Computed values

an O vacancy near the interface of Si4O5N2 on Si(001) (4.7 Å into the amorphous Si4O5N2 from interface 1, total charge 0, reaction: among the atoms of Si-Si + H2O, a step that breaks O-H and forms Si-H) was studied in RPBE (remark: one path at one site in one model; may include a change elsewhere in the stack; not checked against measurements), where its energy of reaction (final minus initial state) equals -2.78 eV.

a near-interface N dangling bond back-bonded to two Ga and one Al for Si3N4 on polar Al0.25Ga0.75N faces (0.8 Å into the Al0.25Ga0.75N from interface 2, the N face, (000-1), of Al0.25Ga0.75N against Si3N4, total charge 0, reaction: N• + H2 → N-H + H) was studied in HISS (remark: one path at one site in one model; the released atom ends up bonded, not free; not checked against measurements), where its energy of reaction (final minus initial state) equals -0.47 eV.

Within LC-ωPBE, Si dangling bond back-bonded to two Si and one O near the HfSiO4/Si(001) interface (0.6 Å into the Si from interface 2, the lower (001) face of Si against HfSiO4, total charge 0, reaction: Si• + HF → Si-F + H) (remark: one path at one site in one model; the released atom ends up bonded, not free; an end point may not be fully relaxed; the path dips below its start; not checked against measurements) is found to have an energy of reaction (final minus initial state) of -0.63 eV.

Within r²SCAN+rVV10, Si dangling bond back-bonded to two Si and one O near the SiO2/Si(001) interface (1.2 Å into the Si from interface 1, total charge 0, reaction: Si• + H2O → Si-OH + H) (remark: one path at one site in one model; the released atom ends up bonded, not free; an end point may not be fully relaxed; the path dips below its start; not checked against measurements) is found to have an energy of reaction (final minus initial state) of -0.72 eV.

A Si dangling bond (backed by two Si and one Ge, a model of the Pb1 centre) near the interface of SiO2 on pseudomorphic Si0.75Ge0.25(001) with the in-plane lattice constant of Si (1.0 Å into the Si0.75Ge0.25 from interface 1, total charge 0, reaction: Si• + HCl → Si-Cl + H) was studied in RPBE (remark: one path at one site in one model; not checked against measurements), where its energy of reaction (final minus initial state) equals 1.48 eV.

an O vacancy near the interface of amorphous HfO2 on amorphous InGaZnO4 (2.6 Å into the amorphous InGaZnO4 from interface 2, total charge +2, reaction: H in the O vacancy + H on a nearby anion → the vacancy + H2) was studied in DFT-r2SCAN (remark: one path at one site in one model; the end was held apart, and is no minimum; the H2 is bound to the site; not checked against measurements), where its energy of reaction (final minus initial state) equals 1.62 eV.

oxygen vacancy (V_O) close to the interface between amorphous HfO2 and amorphous InGa3Zn2O8 (1.0 Å into the amorphous HfO2 from interface 1, total charge +2, reaction: H in the O vacancy + H on a nearby anion → the vacancy + H2) was studied in DFT-HSE06 (remark: one path at one site in one model; the H2 is bound to the site; the end is hardly a minimum; the reactants have a lower arrangement; not checked against measurements), where its energy of reaction (final minus initial state) equals 0.58 eV.

Within LC-ωPBE, a carbon dangling bond back-bonded to three silicon atoms near the interface of SiO2 on the polar basal faces of 4H-SiC (model #4) (0.8 Å into the 4H-SiC from interface 2, the C face, (000-1), of 4H-SiC against SiO2, total charge 0, reaction: C• + H2 → C-H + H) (remark: one path at one site in one model; the reactants have a lower arrangement; the products have a lower arrangement; the same calculation in HSE06 missed its lab check) is found to have an energy of reaction (final minus initial state) of -0.40 eV.

Within DFT-HSE06, an As dangling bond (backed by one As, one Ga and one In) near the interface of Al2O3 on As-terminated In0.5Ga0.5As(001) (1.3 Å into the In0.5Ga0.5As from interface 1, the upper As-terminated (001) face of In0.5Ga0.5As against Al2O3, total charge 0, reaction: As-H → bare As + H in a nearby bond) (remark: one path at one site in one model; the bonds that change differ from those named; not checked against measurements) is found to have an energy of reaction (final minus initial state) of 0.44 eV.

non-defect O atom near the interface of a-InGaZnO4 with an a-SiO2 overlayer (1.5 Å into the amorphous SiO2 from interface 2, total charge +1, reaction: among the atoms of O-H, a step that breaks Ga-O, Zn-O, Zn-O and O-H and forms Ga-O and O-H) was studied in HISS (remark: one path at one site in one model; an end point may not be fully relaxed; the path dips below its start; not checked against measurements), where its energy of reaction (final minus initial state) equals 0.12 eV.

a Si dangling bond (backed by three C) near the interface of Al2O3 on 4H-SiC(0001) (0.9 Å into the 4H-SiC from interface 1, the Si face, (0001), of 4H-SiC against Al2O3, total charge +1, reaction: among the atoms of Si-H + H in a bond of the channel, a step that breaks C-H, Si-H and Al-O and forms O-H) was studied in DFT-HSE06 (remark: one path at one site in one model; an end point may not be fully relaxed; the path dips below its end; not checked against measurements), where its energy of reaction (final minus initial state) equals -1.60 eV.

a Ga dangling bond (backed by three N) near the interface of SiO2 on the polar faces of GaN (0.7 Å into the GaN from interface 1, the Ga face, (0001), of GaN against SiO2, total charge 0, reaction: Ga-H + H′2 → Ga-H′ + HH′) was studied in RPBE (remark: one path at one site in one model; an end point may not be fully relaxed; the path dips below its end; not checked against measurements), where its energy of reaction (final minus initial state) equals -0.51 eV.